Formula & Space group & System & Method & Remark & Result \\
\hline
otherwise H-terminated Si(001)-(2×1) & - & reaction SiH2CH3* + H* → SiH2* + CH4(g) (elimination from an adsorbed fragment; the group's CH3 leaves with the other site's H) at neighbouring atoms of two dimers in one row (Ge-SiH2CH3 and Ge-H), surface cell area 2.36 nm² & HSE06-D3(BJ)//r²SCAN+rVV10 & not checked against measurements & best-site reaction energy, products separated 0.84 eV \\
amorphous HfO2 with 6.7 OH per nm² & - & reaction OH* + BuPO3H2 → O2P(OH)Bu* + H2O (BuPO3H2 = butylphosphonic acid), 1.19 nm² cell & rev-vdW-DF2//r²SCAN+rVV10 & r2SCAN+rVV10 missed its lab check on barriers; a higher saddle may lie on the way; a lower path may exist; one patch of a glass that a learned potential made & activation barrier from the adsorbed state 0.13 eV; apparent activation energy relative to the separated reactants -1.78 eV; max ΔE‡ from a minimum on the path 0.24 eV \\
C & Fd-3m & Pt on C's site, charge -1, 3 unpaired electrons, no free-carrier scattering, 1e20 defects/cm³ & r²SCAN + T-matrix and Boltzmann transport & this method missed its lab check on dopants that give free carriers; leaves out scattering by the defect's spin or reorientation & lattice thermal conductivity at room temperature with a boundary scattering length of 20 nm 61.9 W/(m·K); lattice thermal conductivity at room temperature with a boundary scattering length of 100 nm 167 W/(m·K); lattice thermal conductivity at room temperature with a boundary scattering length of 1000 nm 312 W/(m·K) \\
NH2 adsorbed on Ru(10-15) with a precoverage of 5.9 C2H5 nm⁻² & - & 1.35 nm² surface supercell & rev-vdW-DF2 & the layer has a lower arrangement that the search missed; the search may have missed a lower arrangement of the layer & d_min(N–Ru), adsorbate N to surface Ru 2.05 Å; N-H bond length of the adsorbed species 1.02 Å \\
gaseous RhCp(CO)(PMe3) & - & name: carbonyl(cyclopentadienyl)(trimethylphosphine)rhodium & ωB97M-V without VV10//ωB97X-D3(BJ) & not checked against measurements & mean static electronic polarizability ⟨α⟩ 24.7 Å³ \\
ZrSiO4 & I4_1/amd & Vac_Si, net charge -4 e & r2SCAN & such values missed their lab check & initial-state O 1s BE shift vs. the perfect crystal (avg. of 4 atoms, 1.8 Å from defect center) -2.62 eV; initial-state O 1s BE shift vs. the perfect crystal (avg. of 4 atoms, 3.4 Å from defect center) -1.09 eV; initial-state O 1s BE shift vs. the perfect crystal (avg. of 2 atoms, 3.6 Å from defect center) -1.04 eV \\
reaction Sc(Me-amd)3* → Sc(CH3NC(CH3)NCH2)(Me-amd)2* + H* on Al/Sc-terminated Al3Sc(111) & - & Me-amd: N,N'-dimethylacetamidinate & harmonic transition-state theory on RPBE//rev-vdW-DF2 & - & log10(k_rev/s⁻¹) at 300 °C, per site at unit coverages 3.9; log10 of the reaction probability per gas-surface collision at 300 °C -21.9 \\
diamond cubic Si & Fd-3m & Fe_Si, charge +1, spin 3/2, about Cs symmetry, nucleus: Si with 3 Si at 2.33 to 2.37 Å and 1 Fe at 2.36 Å, 2.36 Å from the atom with the most spin & PBEsol on HSE06 geometries & not fully relaxed; another electronic state than HSE06's; may be spin-contaminated; not a gapped ground state in this method; sensitive to the k-mesh & atomic spin population (Voronoi partitioning) 0.101 electrons \\
substitutional Ni on the Mo site in freestanding 2H-MoTe2 monolayer & - & - & r²SCAN+rVV10 & - & lowest-energy charge state for a mid-gap Fermi level 0.00 e \\
amorphous InGaZnO4 with a low mass density of 4.75 g cm⁻³ & - & Ga atom (neighbours O at 1.84, 1.84 and 1.87 Å; H at 1.56 Å; nearest metal In at 2.99 Å; 1.56 Å from the defect) at interstitial H (charge -1; as H on metal; nearest metals Ga at 1.6 Å, Ga at 2.0 Å, Ga at 2.8 Å, Zn at 3.3 Å and In at 3.4 Å) & r2SCAN & not checked against measurements; a learned potential made the glass; usually not the lowest form at this charge; without the cell's charged background, about 0.2 eV higher per unit of positive charge; with the core hole its sign may differ & initial-state chemical shift of the Ga 1s binding energy from its mean in the defect-free film -0.16 eV; Ga 1s binding energy shift without final-state effects, relative to the same atom in the absence of the defect -0.35 eV \\
the 180° domain wall on (11-20) in wurtzite Al0.792B0.208N & - & the armchair inversion boundary, one random arrangement of 240 sites & r²SCAN+rVV10 & not checked against measurements; a lower form on the path isn't counted & domain-wall energy 356 mJ/m² \\
bond scission of adsorbed CHCHCHCC that gives CHCHCH* and C2* on the Al-terminated (100) surface of RuAl & - & - & r²SCAN+rVV10//rev-vdW-DF2 & the same calculation in rev-vdW-DF2 missed its lab check; the barrier may be too low, as DFT didn't follow the whole path & forward activation barrier from the adsorbed reactant 1.10 eV \\
a single Cu adatom on Cu(111) with Al in a quarter of its top layer & - & - & RPBE & not checked against measurements; the added element's arrangement is assumed & hopping barrier along the easiest diffusion direction 0.082 eV \\
bare Mo(110) versus amorphous SiO2 with 4.1 OH per nm² & - & initial uptake of MoO2Cl2 after the inhibitor butylphosphonic acid (100 Pa; a full layer wherever it stays), precursor at 10 Pa & transition-state theory on rev-vdW-DF2//r²SCAN+rVV10 (no better than guessing on published processes) & this method missed its lab check on sticking probabilities; first steps on ideal surfaces, not a film's selectivity; one patch of a glass that a learned potential made; the slab has a lower form; this approach missed its lab check on selectivity & log10[uptake rate on Mo(110) / uptake rate on SiO2] at 250 °C -26.2 \\
SiCl2 adsorbed on Rh(211) & - & - & rev-vdW-DF2 & some starts fell apart, so it may be short-lived & d_min(Cl–Rh), adsorbate Cl to surface Rh 2.46 Å; d_min(Si–Rh), adsorbate Si to surface Rh 2.42 Å; Cl-Si bond length of the adsorbed species 2.28 Å \\
amorphous SiO2 with a methylated surface, used as a model of SiOCH, having 2.8 Si-CH3 and 1.4 OH per square nanometer & - & reaction O-H* + MoCp2H2 → O-MoH(C5H5)2* + H2 (MoCp2H2 = bis(cyclopentadienyl)dihydridomolybdenum), 1.45 nm² surface unit cell & HSE06-D3(BJ)//r²SCAN+rVV10 & not checked against measurements; one patch of a glass that a learned potential made; the slab may have a lower form & energy change of reaction from isolated reactants to adsorbed products -0.56 eV; ΔEr for non-interacting reactants going to non-interacting products -0.46 eV; energy of desorption of the volatile product 0.10 eV \\